At the optB88-vdW level, MgBi2ZrO6 (R-3) shows an atomic volume of 13.7 A^3/atom.
At the r2SCAN level, RbLiZrF6 (P312) shows a frequency of the lowest Γ-point optical mode (negative values denote imaginary frequencies) of 64.46 cm-1, a relative permittivity εr (electronic contribution, averaged over directions) of 1.949, an orientationally averaged refractive index in the long-wavelength limit of 1.396 and a Δn (ne − no) of -0.019.
At the HSE06 level, tetragonal La4Cu2O (lanthanum copper oxide) (No. 139) shows a frequency of the lowest Γ-point optical mode (negative values denote imaginary frequencies) of 54.12 cm-1.
According to PET-OMAD-S (machine-learned potential), gamma′-Pt3Al (-2.4% biaxial strain parallel to (001)) has an atomic volume of 14.2 A^3/atom.